Calculated properties

BiSc2O4Br (No. 123), (101) surface, 3.6 Å thick film; PBE; electron affinity: 3.41 eV